With PBEsol, we obtain for Sr4PbTeSe4 (space group I4/m) an average volume per atom of 30.7 Å3/atom.